Within DD-r2SCAN, an interstitial Ti atom in β-silicon nitride (net spin moment: 2 μB for charge +2, 3 μB for charge +1) (remark: such values missed their lab check) is found to have a Franck–Condon relaxation energy in charge state +2 after a vertical transition from charge state +1 of 0.53 eV, an electron–phonon coupling strength (Huang–Rhys factor) in charge state +2, from the geometry of charge state +1 of 5.6, an effective vibrational quantum ħΩ at charge +2 along the generalized coordinate Q between charge states +2 and +1 of 81 meV, a Franck–Condon relaxation energy in charge state +1 after a vertical transition from charge state +2 of 0.52 eV, an electron–phonon coupling strength (Huang–Rhys factor) in charge state +1, from the geometry of charge state +2 of 5.6 and an effective vibrational quantum ħΩ at charge +1 along the generalized coordinate Q between charge states +2 and +1 of 80 meV.
Within DFT-r2SCAN, a Zn atom (bonded to 4 O; 3.79 Å from the defect) at interstitial H (charge -1; as H on metal; nearest metals Zn at 1.7 Å, Zn at 1.7 Å, Zn at 1.8 Å, Zn at 2.8 Å and In at 3.2 Å) in amorphous indium zinc oxide with an atomic In:Zn ratio of 1:2 (remark: such values missed their lab check; a learned potential made the glass; it may ionize in a larger cell; usually not the lowest form at this charge; the sign means little, as η is near 1) is found to have an electric quadrupole interaction constant C_Q(⁶⁷Zn) of 19.4 MHz and a quadrupolar asymmetry parameter η_Q of 0.93.
gaseous ZnEt(NEtMe) (name: ethyl(ethylmethylamido)zinc) was studied in ωB97M-V//ωB97X-D3(BJ) (remark: not checked against measurements; the ion is at best metastable), where its adiabatic electron affinity E_ea equals -0.36 eV and its negative-ion vertical detachment energy equals 0.35 eV.
Within r2SCAN+rVV10, the reaction MoOF5* + H2 → MoHOF4* + HF on amorphous Al2O3 with 7.2 OH per nm², carrying the product of MoF6 → MoF5* + F* (with one of the surface's O pulled off it and onto the Mo in the product's settled form, so that the unit has no bond to the surface) (1.11 nm² cell) (remark: not checked against measurements; one patch of a glass that a learned potential made; the precursor's own reaction is doubtful; the slab has a lower form) is found to have an E_a from the adsorbed state of 1.63 eV, a transition-state level, with the zero of energy at the separated reactants of 1.52 eV, a reaction energy from the separated reactants to the adsorbed products of 0.52 eV, a reaction energy from the separated reactants to the separated products of 1.05 eV and a desorption energy E_des of the gas-phase product of 0.54 eV.
Within DFT (LDA), polar orthorhombic HfO₂ (space group 29) with cation-site Co at 9.38% and compensating O vacancies on 4.69% of the O sublattice (relaxed lattice parameters and positions (zero stress), one Hf₂₉Co₃O₆₁ SQS, no configurational averaging) (remark: not checked against measurements) is found to have a lattice parameter a of 5.141 Å, a unit-cell edge b of 4.970 Å and a cell parameter c of 4.994 Å.
Within r2SCAN+rVV10 on rev-vdW-DF2 geometries, an ordered monolayer of the alkyne C8H6 (Si-H* + R-C≡CH → Si-CH=CHR*, R = phenyl) on H–Si(111) (one H on each surface Si) (grafting density 3.91 molecules/nm², 2 per simulation cell) (remark: not checked against measurements) is found to have a grafting energy per molecule from the vapour onto the ungrafted surface (favourable when negative) of -2.58 eV.
polar orthorhombic ZrO₂ (space group 29) with cation-site Ga at 6.25% and compensating O vacancies on 1.56% of the O sublattice (σ = 0, one Zr₃₀Ga₂O₆₃ SQS supercell, coherent polarization reversal with polar/spacer layer exchange) was studied in r2SCAN+rVV10, where its volume per cation at the transition state equals 33.87 Å3 and its theoretical band gap (at the transition state) equals 4.06 eV.
Within rev-vdW-DF2, Ru(CH₂CHCCH₂)* → Ru* + CH₂CHCCH₂* on the Ru(10-15) surface is found to have a length of the breaking Ru-C bond in the transition state of 2.39 Å, an abs(ν_imag) at the TS, rigid slab of 116 1/cm, a total net Bader charge of the adsorbed species in the TS geometry of -0.53 e and a zero-point vibrational energy correction to the forward reaction barrier of -0.04 eV.
Within DFT-r2SCAN, an O atom (bonded to 3 In and 1 Zn; 2.60 Å from the defect) at an O vacancy (charge +2; the missing O was bonded to 3 In; nearest metals In at 2.3 Å, In at 2.4 Å, In at 3.0 Å, Ga at 3.5 Å and In at 3.6 Å) in low-density a-InGaZnO₄ (ρ = 5.53 g/cm³) (remark: such values missed their lab check; a learned potential made the glass; includes a lasting rearrangement of the glass) is found to have a ¹⁷O NMR quadrupolar coupling parameter C_Q of 2.78 MHz and a quadrupolar asymmetry parameter η_Q of 0.74.
a pair of neutral He and Xe atoms in vacuum (lowest-lying state found, measured from the free-atom dissociation limit) was studied in scalar-relativistic MP2 (remark: the same calculation in r2SCAN missed its lab check on noble gases' repulsion below 80 eV), where its interaction energy ΔE_int at 0.45 Å equals 361.2 eV, its interaction energy ΔE_int at 0.5 Å equals 278.7 eV, its interaction energy ΔE_int at 0.6 Å equals 171.3 eV, its interaction energy ΔE_int at 0.7 Å equals 108.0 eV, its interaction energy ΔE_int at 0.8 Å equals 69.98 eV and its interaction energy ΔE_int at 0.9 Å equals 47.10 eV.
Within DFT-r2SCAN, diffusion of the Ni vacancy along the coincidence interface of NiAl(110) with bcc Ta(110) (matched at 2:3 surface cells, rotated by 0°, Ta strained by 0.1% and 0.1%) (remark: this method missed its lab check; an idealized interface; may depend on the cell's width) is found to have a migration barrier E_m, [1-10] direction of 2.18 eV, a lowest-direction migration energy relative to bulk of -1.36 eV and a migration barrier in the easiest direction minus the bulk's, plus the segregation energy of -1.35 eV.
gaseous PF2Cl⁺ (doublet, cation of: chlorodifluorophosphine) was studied in ωB97X-D3(BJ), where its distance from the phosphorus centre to a ligand fluorine atom equals 1.515 Å, its distance between the phosphorus and chlorine atoms equals 1.920 Å, its ∠Cl–P–F equals 111 ° and its θ_F-P-F equals 106 °.
Within PBE0-D3(BJ)//ωB97X-D3(BJ), the gas-phase dissociative ionization e⁻ + SiMe2(iPr) → SiMe(iPr)⁺ + CH3 + 2 e⁻ (remark: not checked against measurements) is found to have a thermodynamic energy threshold E_thr at 0 K of 10.12 eV.
an Ru atom inserted into amorphous Ga₂O₃ (ensemble mean over amorphous models, lowest-energy site in each) was studied in PBEsol on r2SCAN geometries (remark: not checked against measurements; a learned potential made the glass; charge or spin leaves the guest in some cells; an electronic state is unsure), where its ε(2+/3+) − E_v equals 1.37 eV.
Within harmonic transition-state theory on r2SCAN+rVV10//rev-vdW-DF2, splitting of chemisorbed HF into fluorine and hydrogen adatoms on Mo(110) pre-covered by fluorine at 10.7 atoms/nm² (slab cell with a surface area of 1.12 nm²) (remark: the same calculation in rev-vdW-DF2 missed its lab check on clean surfaces' barriers; an adsorbed state may be short-lived; the layer has a lower arrangement that the search missed; the layer rearranges into a higher form than its reference, and a lower one may exist) is found to have a log10(k_1/s⁻¹), forward step, T = 200 °C of 9.6, a log10(k_1/s⁻¹), forward step, T = 300 °C of 10.3 and a log10(k_1/s⁻¹), forward step, T = 400 °C of 10.8.
The reaction Hf(NMe2)4 → Hf(NMe2)3* + NMe2* (Hf(NMe2)4 = tetrakis(dimethylamido)hafnium) at a full inhibitor layer of acetic acid (bound by AcOH → C2H3O2* + H*; 3.2 per nm²), less one molecule per cell, on bare C54-TiSi2(001) (1.57 nm² cell) was studied in r2SCAN+rVV10 (remark: not checked against measurements; other bonds change too; the slab has a lower form), where its reaction energy from the separated reactants to the adsorbed products equals 0.13 eV.
Within ωB97M(2)//PBE0-D3(BJ), the gas-phase reaction OsO → Os + O (remark: not checked against measurements; spin-orbit coupling is treated only roughly; a ground state's spin is unsure) is found to have a bond dissociation enthalpy (BDE) at 298 K of 499.5 kJ/mol.
Within transition-state theory on optB88-vdW//r2SCAN+rVV10 (no better than guessing on published processes), the initial uptake of tricarbonyl(trimethylenemethane)ruthenium after the inhibitor 1,2,4-triazole (100 Pa; a layer with a one-molecule gap in each cell wherever it stays) on clean Ru(0001) vs. methylated amorphous SiO₂ as a proxy for SiOCH, with Si-CH₃ and OH densities of 2.8 and 1.4 nm⁻² (partial pressure of the precursor: 10 Pa) (remark: r2SCAN+rVV10 missed its lab check on sticking probabilities; first steps on ideal surfaces, not a film's selectivity; one patch of a glass that a learned potential made; the limits are for a further step that takes 1 s or no time; the slab may have a lower form; this approach missed its lab check on selectivity; uptake on Ru(0001) is rough; uptake on SiOCH may be too low) is found to have a minimum log10 ratio of the uptake rate on Ru(0001) to that on SiOCH at 250 °C of 7.5, a minimum log10 ratio of the uptake rate on Ru(0001) to that on SiOCH at 350 °C of 6.8, an upper limit of the log10 uptake-rate ratio Ru(0001)/SiOCH at 250 °C of 9.1 and an upper limit of the log10 uptake-rate ratio Ru(0001)/SiOCH at 350 °C of 10.3.
Within HISS, incorporated water (one molecule, as H2O or two hydroxyls) in amorphous In-Ga-Zn-O with [In]:[Ga]:[Zn] = 3:1:1 (remark: a learned potential made the glass; not checked against measurements, and a related check on crystals missed) is found to have a standard deviation over sites beside voids of the energy as two hydroxyls less that as the whole molecule of 0.33 eV.
Within optB88-vdW//rev-vdW-DF2, OH adsorbed on Si/Ti-terminated Ti5Si3(0001) (remark: the same calculation in rev-vdW-DF2 missed its lab check; the program warned about an electronic state) is found to have an E_form using H₂O gas and H₂ gas as references of -2.41 eV.
the gas-phase reaction Sn(nPr)Cl3 → SnHCl3 + propene was studied in transition-state theory on CCSD(T)//PBE0-D3(BJ) (remark: not checked against measurements), where its log10 of the first-order rate coefficient at the high-pressure limit, in s⁻¹, at 200 °C equals -19.8, its log10 of the first-order rate coefficient at the high-pressure limit, in s⁻¹, at 300 °C equals -14.0 and its log10 of the first-order rate coefficient at the high-pressure limit, in s⁻¹, at 400 °C equals -9.9.
the gas-phase reaction BrF3 → BrF2 + F was studied in a collision-limit estimate on r2SCAN-D4//PBE0-D3(BJ) (remark: not checked against measurements), where its upper-limit estimate of log10(k_∞ / s⁻¹) at T = 200 °C equals -8.5, its upper-limit estimate of log10(k_∞ / s⁻¹) at T = 300 °C equals -4.0 and its upper-limit estimate of log10(k_∞ / s⁻¹) at T = 400 °C equals -0.9.
the surface reaction IrO(acac)(ads) → Ir(acac)(ads) + O(ads) on Ir(111) (acac: acetylacetonate) was studied in optB88-vdW//rev-vdW-DF2 (remark: the same calculation in rev-vdW-DF2 missed its lab check), where its E_TS − E_IS, with the adsorbed reactant as initial state equals 0.60 eV.
HfO₂ in the tetragonal P42/nmc phase with 12.5% silicon substitution on the cation sublattice (relaxed lattice parameters and positions (zero stress), one Hf₂₈Si₄O₆₄ SQS, no configurational averaging) was studied in r2SCAN+rVV10 (remark: not checked against measurements; the tetragonal cell is distorted, and is tetragonal only on average; the cell is held, and may deform if free), where its average ion-clamped dielectric constant ε_∞ equals 4.53.